Computed values

Crystal & Symmetry & Case & Theory & Computed E$_g$ (direct) [eV] \\
\hline
ordered PbTi$_{0.5}$Zr$_{0.5}$O$_3$ & Fm-3m & using the Pb$_2$HfZrO$_6$ cell parameters & r2SCAN & 2.747 \\
Hf$_2$PbSiO$_8$ & P2 & - & PBE & 1.995 \\
PbMgS$_2$ & Pmmn & - & LDA & 1.442 \\
ordered Si$_{0.5}$Ge$_{0.5}$ & P3m1 & under biaxial strain of +1.6% in the (0001) plane & PBEsol0 & 1.420 \\